Calculated properties

Compound, Symmetry, Method, Magnetisation [T], Spin polarisation at Fermi level [%]
Sr₄BiTe₃, Pm3̄m, r2SCAN+rVV10, 0.005, -5